Simulation summary

Compound  Symmetry  Case  Theory  Remark  Result  lab value
RuSe2  C2/m, no. 12  Nb_{Ru}, site fraction 1/12  rVV10  -  density of states within about 0.4 eV of the Fermi energy 0.341 states/eV per atom  -
Sc5Ti3As8  Cm  -  PET-MAD-S 1.6 (machine-learned potential)  -  heat of formation -1.33 eV/atom  -
CdZn4S2Te3  R3m  -  DFT-PBEsol  -  mean atomic volume 25.5 Å³/atom  -
V5MoMn4  P4/mmm, no. 123  (101) slab, 11.3 Å thick film  DFT-r2SCAN  -  ⟨d_NN⟩ 2.398 angstrom; separation of the film's two opposite outermost atomic planes 10.58 angstrom; shortest interatomic distance 2.269 angstrom  -
LaTa2SiGeC  P4mm  -  r2SCAN-L  -  density of states within about 0.4 eV of the Fermi energy 0.538 states/eV per atom  -
BaCa2Mg  P4/mmm  -  PBEsol+D3  doubtful: it includes the strain energy of another functional's geometry  heat of formation 0.01 eV/atom  -
BaS3  Aea2, no. 41  (100) slab, 3.4 Å thick film  PET-MAD-S 1.6+D3(BJ) (machine-learned potential)  -  surface energy γ 0.41 J/m^2  -
L12 PtNi3  -  W_{Pt}, site fraction 1/8  DFT-r2SCAN  -  cell parameter a 3.618 angstrom; average distance from the dopant site to its 12 nearest neighbors 2.527 angstrom; ΔV/V (per-atom volumes) -0.414 %  -
Pd2AuIn  P4/mmm  Ni substituting for Au, 1 in 8  DFT-r2SCAN  -  substitution energy E_sub 0.73 eV  -
Mg4PtPdGe2  P-6m2, no. 187  (11-20) slab, 6.6 Å thick film  DFT-HSE06  doubtful: it includes the strain energy of another functional's geometry  surface energy γ 1.01 J/m^2  -
La3Ru2Sn7  P2/m  neutral La interstitial, 24-atom cell, from the pure elements  optB88-vdW  doubtful: it includes the strain energy of another functional's geometry  E_f 3.48 eV  -
InAlBP3  Imm2, no. 44  (010) slab, 9.2 Å thick film  HSEsol  -  electron affinity 4.93 eV  -
Ti4FeRh  P4/mmm  (101) surface, 8.6 Å film  BEEF-vdW  doubtful: it includes the strain energy of another functional's geometry  surface energy γ 2.29 J/m^2  -
SrCaZrPbO6  R3  -  DFT-PBEsol  -  Debye characteristic temperature from elastic data 435.5 K  -
LaScAl4  Pmma  Si substituting for Al (site 1 of 3), 1 in 16  DFT-PBEsol  -  density of states within about 0.4 eV of the Fermi energy 0.539 states/eV per atom  -
PbTi3O7  P21/m  In substituting for Pb, 1 in 4  AM05  -  computed largest energy gap near the Fermi level 2.138 eV; computed energy gap between occupied and unoccupied states 0.000 eV  -
Pd2Sn3  P63/mmc  (0001) surface, 6.5 Å film  DFT-r2SCAN  doubtful  work function φ 3.95 eV  -
Co4FeNi3  P-6m2, no. 187  -  SevenNet-l3i5 (machine-learned potential)  -  Debye characteristic temperature from elastic data 433.9 K  -
monazite-type SrSeO4  -  -  DFT-PBEsol  -  computed minimum direct energy gap 3.789 eV  -
CaCuAl  Pnma, no. 62  -  DFT-PBEsol  -  density of states within about 0.4 eV of the Fermi energy 0.430 states/eV per atom; arithmetic mean of the Voigt and Reuss shear moduli 32.29 GPa; VRH Young's modulus 82.69 GPa; Poisson's ratio (Voigt–Reuss–Hill average) 0.281; v_L (polycrystal) 5.310 km s⁻¹; shear sound speed (polycrystalline) 2.933 km s⁻¹  -
CoPdNi3  Imm2, no. 44  -  PBEsol+DMFT  -  largest persistent d-electron local moment in the paramagnet 1.532 μB; largest instantaneous d-shell moment m_inst 1.851 μB; ratio of the quasiparticle effective mass to the band mass 3.221  -
SnHgS2  P-1, no. 2  -  DFT (LDA)  doubtful: it includes the strain energy of another functional's geometry  heat of formation -0.33 eV/atom  -
LaMn7O12  Im-3  Ge substituting for Mn (4-fold site), 1 in 14  DFT-r2SCAN  -  density of states within about 0.4 eV of the Fermi energy 0.154 states/eV per atom; spin polarisation of the electronic states near the Fermi level 99.95 %; net magnetic moment of the simulation cell (spin only) 53 μB; maximum local spin moment 3.643 μB  -
Sc6BSe5  C2/m, no. 12  neutral V_{Se} (site 3 of 3), 36-atom supercell  DFT-r2SCAN  -  average nearest-neighbor outward relaxation at the defect site -0.006 angstrom; maximum change in position of a host atom 0.040 angstrom  -
RbSnCl3  R-3, no. 148  neutral V_{Rb}, 30-atom host supercell, chemical potentials taken from the elemental phases  r2SCAN+D3(BJ)-ATM  doubtful: it includes the strain energy of another functional's geometry  E_f 4.48 eV  -
MnPdGa2  P4/mmm, no. 123  (110) slab, 5.9 Å thick film  DFT-HSE06  -  computed band-gap energy 0.00 eV  -
Sc6Au5Ga  Cmmm, no. 65  -  MACE-MPA-0 (machine-learned potential)  -  bulk modulus B_0 83 GPa  -
Pt4Ag  C2/m, no. 12  -  TASK  -  computed band-gap energy 0.00 eV  -
SrCa2Pd2  P4/mbm, no. 127  Ni_{Pd}, site fraction 1/12  r2SCAN+rVV10  -  density of states within about 0.4 eV of the Fermi energy 0.417 states/eV per atom  -
MgCeCu2  P63/mmc  (10-10) surface, 11.8 Å film  MACE-MPA-0 (machine-learned potential)  -  surface energy γ 1.20 J/m^2  -
MnFe2Co3  P4/mmm, no. 123  (101) slab, 10.7 Å thick film  MACE-MPA-0 (machine-learned potential)  -  surface energy γ 2.56 J/m^2  -
L12 FePd3  Pm-3m, no. 221  -  DFT (LDA)  -  density of states within about 0.4 eV of the Fermi energy 1.159 states/eV per atom; spin polarisation of the electronic states near the Fermi level -53.70 %; maximum local spin moment 3.117 μB  ordered moment = 3.1 μB (Cu3Au type, for Fe, atomically ordered, neutron diffraction)